Simulation summary

Ru(EtCp)2 adsorbed on TiN(111), with a full layer of NH in the places of the next N, 0.68 intact molecules per nm²
functional: r2SCAN+rVV10
remark: an idealized termination
nearest nonbonded approach of adsorbate H to surface Ti: 3.09 Å

gas-phase dissociation InBr3(thf)⁺ → InBr3⁺ + THF, thf: tetrahydrofuran
functional: ωB97M-V//ωB97X-D3(BJ)
remark: not checked against measurements
dissociation energy D_0: 2.04 eV

titanium aluminide (P4/mmm), Ti randomly substituted for Al, 5.9 defects per 100 lattice sites, i.e. 12% of the Al sublattice
functional: LDA on PBEsol geometries
electronic density of states at the Fermi energy, N(EF): 0.97 states/(eV atom)

amorphous InGaZnO4 of low density (4.75 g/cm³), O atom (bonded to 1 In, 1 Ga and 1 Zn at 1.81 to 2.10 Å), defect-free, quenched sample 3
functional: r2SCAN meta-GGA
remark: such values missed their lab check; a learned potential made the glass
¹⁷O NMR quadrupolar coupling parameter C_Q: 4.40 MHz
EFG asymmetry parameter η: 0.32

H at the Σ5 (001) twist GB in fcc Cu, one impurity atom per 0.64 nm²
functional: DFT (PBEsol)
remark: the same calculation in r2SCAN missed its lab check
lowest segregation energy, referenced to an interstitial site in bulk Cu (negative values favour segregation): -0.13 eV

ZnCl2(100) (δ polymorph), ligand transfer Cl* + H(Me2amd) → Me2amd* + HCl (Me2amd = N,N'-dimethylacetamidinate), which hands Me2amd to a top Zn atom (originally bonded to 4 Cl), 1.82 nm² surface cell
functional: RPBE//r2SCAN+rVV10
remark: not checked against measurements
E_ads before reaction (negative = bound): -0.04 eV
reaction energy with the surface in its lowest-energy configuration found, separated reactants to separated products: 1.02 eV

gas-phase reaction InCl2(OH) → InCl2 + OH
functional: PBE0-D3(BJ)
remark: not checked against measurements
DH_298 (bond dissociation enthalpy): 326.4 kJ/mol
ΔrS(298 K, 1 bar): 146 J/(mol K)

delta-Ni5Ga3, a < b setting
functional: r2SCAN meta-GGA
remark: not checked against measurements
a-axis Drude plasma energy squared: 20.4 eV²
b-axis Drude plasma energy squared: 13.6 eV²
(ħω_p,c)²: 15.8 eV²